C2H6F3NOSi (P21/c)
functional: r2SCAN+rVV10
distance to the next valence band: 0.00 eV

La6CuGa5 (Cmmm)
functional: r²SCAN
unscreened plasma energy of free electrons: 2.58 eV
least unscreened plasma energy over polarisations: 2.46 eV
lowest plasmon: 12.33 eV
plasmonic quality −ε1/ε2 at 633 nm: 0.12
sunlight absorbed by an opaque piece: 39 %
daylight through a 10 nm film: 19 %

RuIrS4 (P21/c), 193Ir Mössbauer effect
functional: r²SCAN
isomer shift against Ir metal (Ir): -0.61 mm/s

C5H12GaN (P21/c)
functional: r2SCAN+rVV10
mean Bader basin volume (N): 10.4 Å³
mean Bader basin volume (H): 7.9 Å³
mean Bader basin volume (Ga): 14.0 Å³
mean Bader basin volume (C): 8.0 Å³

BaSb2B2O7 (R32)
functional: r²SCAN
distance to the next valence band: 0.63 eV

Ho2CuB8O16 (Pbam)
functional: HSE
remark: 4f levels left out
calculated least direct gap: 4.69 eV

Sc6CrGa2 (P-62m)
functional: r²SCAN
wavelength (dip in reflectance): 450 nm
reflectance (dip in reflectance): 39 %

ZrPd6Bi (P4/mmm)
functional: r²SCAN
states at Fermi level with spin-orbit coupling: 0.42 per eV per atom